With HSE06 hybrid DFT, we obtain for BeCN2 [No. 119] an a of 2.978 Å, a c of 8.533 Å, a mass density of 2.152 g/cc, a mean distance to the closest neighbouring atom of 1.350 Å and a closest atom–atom distance of 1.217 Å.

Calculations on a ruthenium-for-rhodium substitution in Sc3Rh2In3 [No. 189] (1 in 6) with HISS yield a near-Fermi-level density of states (DOS, window half-width ≈ 0.4 eV) of 0.459 states/eV per atom.

Calculations on Ni substituting for Ru in Ba2RuIrGa6 [Fm-3m] (1 in 4) with HSE06 hybrid DFT (remark: doubtful) yield an energy of substitution of 0.85 eV.

With HISS, we obtain for a magnesium-for-indium substitution in ordered CaZn2In0.5Ga1.5 [No. 115] (1 in 4) a near-Fermi-level density of states (DOS, window half-width ≈ 0.4 eV) of 0.283 states/eV per atom.

Calculations on Ca4SnP(101) [No. 123] (8.2 Å film) with r2SCAN+SOC yield a calculated energy band gap of 0.00 eV.

With Stillinger-Weber (force field), we obtain for ordered Cd0.5Hg0.5S0.5Se0.5 [No. 8] a volume of 26.4 Å³ per atom.

With HSE06+D3, we obtain for a sheet of HgTeSe2 [No. 12] (5 layers) an electron affinity of 4.32 eV.

Calculations on Ti2VS3 [No. 182] with PET-OMat-S (machine-learned potential) yield a polycrystalline shear wave velocity of 4.559 km/s and a Debye temperature from elastic constants of 616.3 K.

Calculations on a sheet of TiSn2S6 [No. 148] (1 layer) with MVS yield an ionization energy of 7.34 eV.

With DFT (PBEsol), we obtain for tantalum dihydride (TaH2) [No. 225] a near-Fermi-level density of states (DOS, window half-width ≈ 0.2 eV) of 0.357 states/eV per atom and a mean Fermi speed of 5.536 10⁵ m/s.

Calculations on ordered IrRhZnAl0.75In0.25 [No. 111] with HSE06 hybrid DFT yield an E_form of -0.77 eV/atom.

Calculations on Ta3Te2Se4 [Cm] with rVV10 yield a bulk elastic modulus of 39 GPa.

Calculations on the (100) surface of Na3VBr6 [C2] (6.7 Å film) with r2SCAN meta-GGA yield a magnetic moment per atom of 0.20 μB per atom.

Calculations on MnAg6Pt2 [No. 71] with PET-OMat-S (machine-learned potential) yield a bulk elastic modulus of 115 GPa.

With HSE06 hybrid DFT, we obtain for Co4Pt3Mn2 [No. 12] a magnetic moment per atom of 1.86 μB per atom.

Calculations on an arsenic-for-sulfur substitution (site 1 of 2) in zirconium disulfide (ZrS2) [No. 186] (1 in 16) with TASK yield a maximum local spin moment of 0.310 μ_B.

With HSE06 hybrid DFT, we obtain for As substituting for Sb in Ba2MgSbO6 [Fm-3m] (1 in 4) an energy of substitution of 0.60 eV.

With HSE06@PBE, we obtain for Cd3SSe2 [No. 156] a calculated largest energy gap near the Fermi level of 1.455 eV and a calculated E_LUMO − E_HOMO of 1.455 eV.

With HSEsol, we obtain for Sr3EuMg4Bi8 [No. 38] a calculated energy band gap of 0.00 eV.

Calculations on a germanium-for-oxygen substitution (site 1 of 3) in tantalum pentoxide (Ta2O5) [No. 59] (5% Ge) with DSH yield a calculated E_LUMO − E_HOMO of 1.866 eV.

Calculations on perovskite calcium metaplumbate(100) (5.9 Å film) with DFT (PBEsol) yield a calculated smallest direct gap of 1.010 eV.

With HSE06 hybrid DFT, we obtain for a neutral As vacancy (4-fold site) in CsMg2Cd2As3 [Pmmm] (32-atom cell) a calculated largest energy gap near the Fermi level of 0.987 eV and a calculated E_LUMO − E_HOMO of 0.000 eV.

Calculations on orthorhombic platinum silicide with rMS-RPBEl yield a near-Fermi-level density of states (DOS, window half-width ≈ 0.4 eV) of 0.247 states/eV per atom.

Calculations on an indium-for-aluminum substitution in Mg2RhAl4Ge2 [No. 12] (1 in 16) with r2SCAN meta-GGA yield a near-Fermi-level density of states (DOS, window half-width ≈ 0.4 eV) of 0.198 states/eV per atom.